First-principles data

Within ωB97M-V//r2SCAN+rVV10, the reaction B(C2H5)3(g) → B(C2H5)2* + C2H5* (dissociative adsorption; B(C2H5)2 goes to the Ga adatom and C2H5 to the Ga rest atom) at an adatom and the nearest rest atom (bare Ga and bare Ga) on bare GaN(0001)-2×2 surface with Ga adatoms (A = 1.05 nm² per surface cell) (remark: not checked against measurements) is found to have an E_ads before reaction (negative = bound) of -1.03 eV and a reaction energy from separated reactants to product of -0.76 eV. The reaction N-SiH2(NEt2)* + N2H4 → N-SiH2(NHNH2)* + HNEt2 (co-reactant's ligand exchange; following N-H* + SiH2(NEt2)2 → N-SiH2(NEt2)* + HNEt2; the grafted Si is bonded to one NH of the surface) on β-Si3N4(0001) with 6.0 NH2 and 6.0 NH per nm² (1.50 nm² cell) was studied in HSE06-D3(BJ)//r2SCAN+rVV10 (remark: not checked against measurements), where its adsorption energy E_ads of the reactant (negative = exothermic) equals -0.43 eV, its E_rxn (non-interacting reactants to non-interacting products) equals 0.02 eV, its energy of the adsorbed products relative to the separated reactants, prior to desorption equals -0.32 eV and its energy change on desorption of the product molecule (adsorbed → gas) equals 0.34 eV.